First-principles data

Calculations on InN3Sc2 (No. 71) with PBEsol yield a volume of 12 A^3/atom.
With PBE, we obtain for Au2CuSc3Si3 (No. 38) a volume of 17 A^3/atom.
Calculations on the ferroelectric lithium tantalate(11-20) surface (slab thickness = 5.1 Å) with PBE yield an ionization energy of 6.3 eV.
Calculations on a neutral Sc vacancy in ThSc3As4 (Pm-3m) (32-atom cell) with r²SCAN+rVV10 yield a mean density of states in a window of roughly ±0.4 eV centred on E_F of 0.175 states/eV per atom.
With r2SCAN, we obtain for the (100) surface of Pb2SnSeTe2 (Imm2) (8.9 Å film) a CBM depth below vacuum of 3.8 eV.
Calculations on Ag2BrCl (P4/mmm) with PBE yield an isotropic shear modulus μ (Hill approximation) of 7.91 GPa, an E_VRH of 22.28 GPa, a formation energy referenced to the Fm-3m phases of AgBr and AgCl of 4.332 meV/atom, a VRH Poisson's ratio of 0.408, an aggregate compressional wave velocity V_P of 2.952 km s⁻¹ and an aggregate shear-wave velocity V_S of 1.163 km s⁻¹.
Calculations on AgAl3 (No. 12) with PBE yield a mean density of states in a window of roughly ±0.4 eV centred on E_F of 0.338 states/eV per atom.
With PBE+D3(BJ), we obtain for an atomically thin sheet of hafnium oxide (No. 164) (number of layers: 3) a CBM depth below vacuum of 3.2 eV. Measurements on HfO2 (phase not stated) find an electron affinity of 2.5 eV.
Calculations on ordered TaSe0.5S1.5 (No. 156) with PBE+D3(BJ) yield a mean density of states in a window of roughly ±0.4 eV centred on E_F of 0.456 states/eV per atom.
Calculations on a Sb-for-vanadium substitution in CN2Nb2V (No. 187) (on 1 of 4 sublattice sites) with r2SCAN yield a mean density of states in a window of roughly ±0.4 eV centred on E_F of 0.423 states/eV per atom.
Calculations on a (001) film of In (about 11 Å thick, with Cu for the outermost In) with r2SCAN yield a calculated energy band gap of 0.0 eV.
Calculations on the aragonite-type lanthanum borate(0 1 0) surface (slab thickness = 10.2 Å) with PBEsol yield a CBM depth below vacuum of 2.6 eV.